ωB97M-V//ωB97X-D3(BJ) predicts that the gas-phase dissociative ionization e⁻ + GeMe2(vinyl) → GeMe2 + C2H3⁺ + 2 e⁻ (remark: not checked against measurements; a structure keeps a stray imaginary mode) has a thermochemical threshold at 0 K of 10.85 eV. HSE06 (relaxed in HSE06) gives a single N-for-O substitution in a low-density model of amorphous InGaZnO4 at 5.53 g/cm³ (O site with d(O–Ga) = 1.86 Å, d(O–Zn) = 1.96 Å, d(O–In) = 2.11 Å in the defect-free cell) (remark: a learned potential made the glass; not checked against measurements, and a related check on crystals missed; one site in one model) a ΔE for filling V_O with ½N2 (q = 0 → -1, E_F = E_CBM, negative if favorable) of -0.03 eV and a ΔE for filling V_O with ½N2 (q = +2 → -1, E_F = E_CBM, negative if favorable) of -0.26 eV. r2SCAN+rVV10 gives layered hexagonal (held flat) Al0.83Sc0.17N with La on 4.17% of the cation sites (stress-free, one quasi-random Al38Sc8La2N48 cell) a cell volume normalized per cation site of 21.59 Å^3 and a c/a lattice parameter ratio of 1.258. r2SCAN predicts that a Zn atom (bonded to 4 O at 1.91 to 2.09 Å) in non-crystalline In–Ga–Zn oxide with [In]:[Ga]:[Zn] = 1:1:2 (sample 3, generated by quenching, no defect introduced) (remark: such values missed their lab check; a learned potential made the glass) has a ⁶⁷Zn NMR quadrupolar coupling parameter C_Q of -22.4 MHz and an asymmetry η_Q of the quadrupole coupling tensor of 0.65. rev-vdW-DF2 predicts that an adlayer of CH3 on Co/Si-terminated CoSi(100) (1.17 nm² cell) (remark: not checked against measurements; the surface itself rearranges) has an average chemisorption or physisorption energy per adsorbate at 11.1 per nm², negative if bound of -1.59 eV and an average chemisorption or physisorption energy per adsorbate at 11.9 per nm², negative if bound of -1.44 eV. LAK on r2SCAN geometries predicts that an O atom (bonded to 2 In and 2 Zn at 1.95 to 2.31 Å) in a-InZnO (In:Zn = 1:2) (sample 1, generated by quenching, no defect introduced) (remark: such values missed their lab check; a learned potential made the glass; the sign means little, as η is near 1) has a ¹⁷O QCC (C_Q) of 2.26 MHz. r2SCAN+rVV10 predicts that Ce-doped polar orthorhombic HfO2 (Pca2₁) with Ce on 12.5% of cation sites ((001) epitaxial film, 0% biaxial strain, alloy modeled by one Hf28Ce4O64 SQS) has a cell volume normalized per cation site of 34.14 Å^3, a mean polar displacement of the anions from their fluorite sites of 0.267 angstrom and an average in-plane normal stress, (σ_1 + σ_2)/2, tension positive of 0.0 GPa. r2SCAN on r2SCAN+rVV10 geometries predicts that a C atom (in C4H9AlO; bonded to 3 H and Al) of the adsorbed product of the step O-AlMe(OiPr)* + H → O-AlMe(OCMe2)* + H2 (earlier: AlMe2(OiPr) monomer binds at O-H and loses Me as CH4) on (101) surface of α-cristobalite SiO2 with a single-silanol density of 4.9 nm⁻² (adsorbed at a surface density of 0.61 × 10¹⁴ per cm²) (remark: the product may have lower forms) has a net Bader charge of the carbon atom in the ground state of -0.75 e, a QTAIM charge of C in the presence of the core hole, including the hole's charge of -1.38 e and a Bader electron gain ΔN of the adsorbate in response to core ionization (overestimates the transferred charge) of 0.09. rev-vdW-DF2 predicts that cyclo[CH(SiH2)CHCHCHCH] adsorbed on Ni/Si-terminated NiSi(010) (axes b < a < c) has a longest C-C bond length in the adsorbate of 1.55 angstrom. r2SCAN+rVV10//rev-vdW-DF2 predicts that Ru(chd)(CO)3 adsorbed on Ru/Si-terminated CsCl-type RuSi(110) (chd: 1,3-cyclohexadiene) (remark: the same calculation in rev-vdW-DF2 missed its lab check) has a binding energy to the surface (negative if bound) of -0.75 eV and a formation energy ΔE_f with respect to solid ruthenium and gaseous CH4, H2O and H2 of 12.84 eV. r2SCAN+rVV10 predicts that the reaction O-H* + HfCl4 → O-HfCl3* + HCl at a full inhibitor layer of bis(dimethylamino)dimethylsilane (bound by SiMe2(NMe2)2 + H* → SiC4H12N* + C2H7N; 2.3 per nm²), less one molecule per cell, on hydroxylated monoclinic ZrO2 (-111) surface with a bridging OH density of 4.5 nm⁻² (surface cell area 1.33 nm²) (remark: not checked against measurements) has a ΔE_TS (vs. separated reactants) of -2.15 eV, an activation barrier from the adsorbed state of 1.14 eV, a shift of the transition-state energy by the inhibitor, inhibited less uninhibited surface, each at its best site of 0.21 eV, a ΔE, separated reactants → adsorbed products of -2.49 eV and a reaction energy between isolated reactants and isolated products of -2.15 eV. r2SCAN predicts that C on Si's site next to interstitial F in diamond cubic Si (space group Fd-3m) (charge +1, C1 but nearly Cs symmetry, local vibrational mode: the 4th highest of 4) has a harmonic frequency ω of 572 1/cm and a harmonic frequency with ¹³C substituted for ¹²C at the defect C atom of 556 1/cm. HSE06-D3(BJ)//r2SCAN+rVV10 predicts that the reaction Hf(NMe2)3* + Cl* → Hf vacancy + HfCl(NMe2)3(g) at a top Hf atom (originally bonded to 4 O and 3 Cl) on chlorinated (-111)-oriented slab of monoclinic HfO2 with 9.2 × 10¹⁴ chlorine atoms per cm² (1.31 nm² supercell) (remark: not checked against measurements; includes the strain of a crowded layer; may include a rearrangement of the surface) has a desorption energy (E_des) of the etch product of 1.61 eV. r2SCAN+rVV10//rev-vdW-DF2 predicts that CCHCHCHCCHCH2CO(ads) → CCHCHCHCCCH2CO(ads) + H(ads) on the Rh(211) surface (remark: the same calculation in rev-vdW-DF2 missed its lab check; the slab's lower magnetic state isn't used) has an activation energy (E_a) relative to the adsorbed reactant state of 0.52 eV. ωB97X-D3(BJ) gives the entrance-channel complex of the gas-phase CuCl + SiH2Cl2 → CuH + SiHCl3 exchange reaction (singlet state) a d(Si–Cl) for the bond formed by the reaction of 4.31 angstrom and a Mayer bond order (MBO) of the Si–Cl bond created during the reaction of 0.03. CCSD(T)//ωB97X-D3(BJ) gives the gas-phase DEA reaction GeF(OH)2 + e⁻ → Ge(OH)2 + F⁻ (remark: not checked against measurements) a thermochemical threshold at 0 K of -0.24 eV. r2SCAN predicts that an O atom (bonded to 4 Zn; 3.85 Å from the defect) at interstitial H (charge -1; as a hydroxyl; nearest metals In at 2.3 Å, Zn at 2.4 Å, Zn at 2.6 Å, In at 2.7 Å and Zn at 2.7 Å) in a-InZnO (In:Zn = 1:3) (remark: not checked against measurements; a learned potential made the glass; it may ionize in a larger cell; metals trap two of the electrons, and in HSE06 such forms are almost never as stable as charge +1; without the cell's charged background, about 0.2 eV higher per unit of positive charge; with the core hole its sign may differ) has an initial-state O 1s binding energy relative to the average for oxygen in the defect-free film of 0.12 eV and an initial-state oxygen 1s core-electron binding energy minus that of the same atom without the defect of 0.14 eV. r2SCAN (VASP) predicts that Tl on Ga's site at the antiphase boundary on (110) in GaP (space group F-43m) (after sliding sideways from the ideal structure, charge 0) has a defect relaxation volume away from the fault, in the bulk-like region of 11.6 Å^3. PBEsol predicts that orthorhombic Rb2Au3Tl (space group Pmma, no. 51) (relaxed using the r2SCAN functional, a the shortest axis and c the longest) has a Fermi velocity averaged over the Fermi surface of 6.51 ×10⁵ m/s. transition-state theory on optB88-vdW//r2SCAN+rVV10 (no better than guessing on published processes) gives the initial uptake of (cyclopentadienyl)tris(dimethylamido)hafnium with no inhibitor on W(110), with half a layer of O in threefold hollows (2×1) versus amorphous SiO2 with 4.1 OH per nm² (partial pressure of the precursor: 10 Pa) (remark: r2SCAN+rVV10 missed its lab check on sticking probabilities; first steps on ideal surfaces, not a film's selectivity; one patch of a glass that a learned potential made; the slab has a lower form; this approach missed its lab check on selectivity; uptake on O-covered W may be too high) a log10 of the uptake rate on O-covered W over that on SiO2 (150 °C) of -0.5. rev-vdW-DF2//r2SCAN+rVV10 gives the removal of one surface atom as GeF4(g) on Si0.5Ge0.5(100)-(2×1) with one H on each dimer atom, after exchanging 4.9 H per nm² for F (1.23 nm² supercell) (remark: not checked against measurements; a rebuilt layer, which a real surface needn't reach; an upper bound; one random arrangement of the alloy) a minimum removal energy over the sites sampled, any ligands coming from the surface of 5.90 eV. r2SCAN+rVV10 gives AlN(0001) with 75% of the surface Al atoms terminated by NH2 and 25% by NH3, after replacement of 6.0 NH2/nm² with Cl (1.00 nm² supercell) (remark: a rebuilt layer, which a real surface needn't reach; from a provisional projection; the polar slab has an unscreened field) an initial-state average ICOHP of the back bonds to N left unbroken, for surface Al that gains 1 added Cl neighbors of -5.56 eV and a post-modification mean ICOHP of surviving back bonds to N at surface Al bonded to 1 added Cl of -5.60 eV. transition-state theory on optB88-vdW//r2SCAN+rVV10 (no better than guessing on published processes) gives the initial uptake of tricarbonyl(2,3-dimethylbutadiene)ruthenium with no inhibitor on Ru(0001), with a quarter layer of O in hcp hollows (2×2) versus methylated amorphous SiO2 (a model of SiOCH), with 2.8 Si-CH3 and 1.4 OH per nm² (partial pressure of the precursor: 10 Pa) (remark: r2SCAN+rVV10 missed its lab check on sticking probabilities; first steps on ideal surfaces, not a film's selectivity; one patch of a glass that a learned potential made; the limits are for a further step that takes 1 s or no time; the slab may have a lower form; this approach missed its lab check on selectivity; uptake on O-covered Ru may be too high; uptake on SiOCH may be too low) a lower limit of log10 of the uptake rate on O-covered Ru over that on SiOCH (250 °C) of 9.7, a lower limit of log10 of the uptake rate on O-covered Ru over that on SiOCH (350 °C) of 9.2, a upper limit of log10 of the uptake rate on O-covered Ru over that on SiOCH (250 °C) of 11.5 and a upper limit of log10 of the uptake rate on O-covered Ru over that on SiOCH (350 °C) of 11.7. rev-vdW-DF2 predicts that the decomposition of surface-bound C2H5 to surface-bound CH3 and CH2 on silicon-terminated tetragonal WSi2(112) (remark: this method missed its lab check) has an activation energy (E_a) relative to the adsorbed reactant state of 2.48 eV. RPBE on r2SCAN+rVV10 geometries predicts that Li adatom on a free-standing 1H-WSe2 monolayer with a V_Se2 column vacancy (top and bottom Se of the same column missing) (remark: not checked against measurements; the path crosses beside the opening) has an energy barrier for passing through the monolayer from the landing site of 3.47 eV. r2SCAN+rVV10//rev-vdW-DF2 predicts that the reaction hfac* + O* → CF3C(O)CC(CF3)O* + OH* on Ir(211) (hfac: hexafluoroacetylacetonate) (remark: the same calculation in rev-vdW-DF2 missed its lab check; a much lower path may exist) has an activation energy E_a (reference: reactants adsorbed separately) of 1.85 eV. PBEsol predicts that a phosphorus dopant on a cobalt site (PCo) in fluorite-type cobalt disilicide (space group Fm-3m, no. 225) (remark: not checked against measurements) has a trace of the relaxation volume tensor of 6.7 Å^3, a rate of change of formation energy with (001) in-plane biaxial tensile strain of -63 meV/% and a strain coefficient of the formation energy for uniaxial stress along [100], tension positive of -20 meV/%. HSE06 predicts that Al in place of Mo in the Mo(110)/Al2O3 (amorphous)/Mo(110) heterostructure with a surplus of 6.2 O per nm² (interface 1, 1.0 Å from the electrode's outermost plane, site bonded to 6 Mo and 3 O, 8.9×10¹³ /cm²) (remark: one site in one model; a hybrid's energy for a metal is a doubtful reference; not checked against measurements) has a formation energy at the electrode's Fermi level (against fcc Al and bcc Mo) of -1.17 eV. r2SCAN predicts that t-phase (P42/nmc) ZrO2 with Gd and Ti dopants on 6.25% and 3.12% of the cation sites and compensating vacancies on 1.56% of the O sublattice (cell and ions relaxed to zero stress, single Zr29Gd2TiO63 SQS cell) (remark: the same calculation in r2SCAN+rVV10 missed its lab check) has an energy difference from the polar Pca2_1 phase, E − E(Pca2_1) of -10.8 meV per formula unit. r2SCAN gives an O atom (bonded to 1 In, 1 Ga and 2 Zn; to 1 In, 1 Ga and 1 Zn without the defect; 2.77 Å from the defect) at interstitial H (charge -1; as a hydroxyl; nearest metals Zn at 2.3 Å, Ga at 2.5 Å, In at 2.7 Å, In at 2.7 Å and In at 2.7 Å) in non-crystalline In–Ga–Zn oxide with [In]:[Ga]:[Zn] = 3:2:1 (remark: such values missed their lab check; a learned potential made the glass; it may ionize in a larger cell; metals trap two of the electrons, and in HSE06 such forms are almost never as stable as charge +1; includes a lasting rearrangement of the glass) a ¹⁷O QCC (C_Q) of 2.94 MHz and an asymmetry η_Q of the quadrupole coupling tensor of 0.46. r2SCAN-D4//ωB97X-D3(BJ) predicts that the gas-phase dissociative electron attachment e⁻ + SiMe(OMe)2 → SiMe(OMe) + OCH3⁻ (remark: not checked against measurements) has a thermochemical threshold at 0 K of 2.00 eV. ωB97M-V/C-PCM//B3LYP-D4 gives the aqueous cleavage of the Si-O bond of Si(OSiH3)2(SiH3)-OSiH3 (a cluster model of silicon's native oxide) by HF2⁻ (3 additional explicit H₂O, etchant at 1 mol L⁻¹, associative reaction path) (remark: this method missed its lab check; the change with temperature is unreliable) a log₁₀(k_TST/s⁻¹) per bond (80 °C, [etchant] = 1 M) of 2.7.